First-principles data

tetragonal Sc$_2$MnPt$_9$ [P4/mmm], N$_\text{i}$[0] center, 24-atom cell
functional: HSEsol
net magnetic moment of the simulation cell (spin only): 11.9 Bohr magnetons
largest atomic spin magnetic moment: 4.326 Bohr magnetons